## Heusler InAu₂Zr (Fm3̄m), neutral zirconium on the indium site, supercell size: 32 atoms, reference: pure elements
PBEsol results
defect formation energy: 0.01 eV

## intermetallic HfAuCu₄ (F4̄3m)
optB86b-vdW results
density of states within about 0.4 eV of the Fermi level: 0.426 states/eV per atom

## intermetallic FeBi₂(101) surface (I4/mcm), 4.4-Å-thick slab
PBEsol+DMFT results
computed band gap: 0.00 eV

## Hf₃S₅Te (P3m1), substitutional iodine on the sulfur site (site 3 of 5), on 1 of 20 sublattice sites
rVV10 results
substitution energy: 0.97 eV

## potassium lithium thallium antimonide (KLiTlSb) (R3m), (112̄0) surface, 7.1-Å-thick slab
HSE06 results
electron affinity: 3.07 eV

## VTi₃GeSi₇ (P2), neutral titanium vacancy (next to 2 Ge, 8 Si and 4 Ti), supercell size: 36 atoms, reference: pure elements
PBEsol results
defect formation energy: 3.94 eV

## Lu₄SO₇ (Cm)
PBEsol results
volume: 13.1 Å³ per atom

## intermetallic RhCo₂Al₃(110) surface (P4/mmm), 6.1-Å-thick slab
PBEsol results
work function: 4.90 eV

## MgCd5Se2Te4 (P3m1), neutral Cd vacancy (site 5 of 5), 36-atom cell
r2SCAN results
remark: doubtful: the moment doesn't fit the electron count, so bands are partly filled on this k-mesh
net spin moment of the cell: 1.265 μB
largest spin moment on one atom: 0.219 μB

## intermetallic HfZrNi₃ (Cmc2₁)
r2SCAN results
mean distance from Hf to its 15 nearest neighbours: 2.962 Å

## intermetallic La₈RuIrPt₂ (P2/m)
SOGGA results
density of states within about 0.4 eV of the Fermi level: 0.992 states/eV per atom

## calcium zinc manganese oxide (Ca₃ZnMnO₆) (R3̄c), substitutional cobalt on the zinc site, on 1 of 4 sublattice sites
HSE06 results
remark: not the ground state
computed gap between filled and empty levels: 3.430 eV
net spin moment of the cell: 15 μB
largest spin moment on one atom: 2.920 μB

## intermetallic Mg₂In₉Ga (P4/mmm), substitutional tin on the indium site (site 1 of 4), x_Sn = 11.1%
LDA (VWN) results
density of states within about 0.4 eV of the Fermi level: 0.507 states/eV per atom

## intermetallic Sr₄RhAg, (010) thin film, ~14 Å thick, indexed on the ordered crystal's axes, outermost Sr replaced by Ba
r2SCAN results
density of states within about 0.2 eV of the Fermi level: 0.692 states/eV per atom

## GeSeTe (P3m1), two-dimensional (2D) nanosheet, 1 layer thick
LDA results
remark: doubtful
work function: 5.27 eV

## barium magnesium tin germanide (Ba₂Mg₄Sn₃Ge) (P4̄m2), neutral tin vacancy (4-fold site), supercell size: 30 atoms, reference: pure elements
r2SCAN results
defect formation energy: 0.77 eV